At the LDA level, VFeCoNi [Pmmm] shows a K0 of 252 GPa.
According to MACE-MPA-0 (machine-learned potential), Sr₂MnN₂O₈ [C2/m] has a K0 of 59 GPa.